Computed values

| Compound | Space group | Case | Theory | Substitutional energy [eV] |
|---|---|---|---|---|
| hexagonal W₃Se₂Te₄ | P6̄m2 | iodine-for-selenium substitution, 1/8 substitution | rVV10 | 1.34 |
| tantalum telluride (Ta₂Te₃) | - | iodine-for-tellurium substitution (site 1 of 3) in a sheet, 1/18 substitution | MACE-MPA-0 (machine-learned potential) | 0.49 |
| monoclinic Ge₇Si | Pm | phosphorus-for-germanium substitution (site 7 of 7), 1/28 substitution | HSE06 hybrid DFT | 0.70 |
| hexagonal intermetallic SrCuBi | P6̄m2 | antimony-for-bismuth substitution, 1/8 substitution | HSE06 hybrid DFT | -0.51 |